When the reaction AlH3(N(CH3)3)* → AlH2(N(CH3)3)* + H* on Al-terminated θ-CuAl2(001) is calculated with rev-vdW-DF2 (remark: this method puts whole depositions too far uphill), the energy change of the surface reaction, each species adsorbed on its own is 0.32 eV.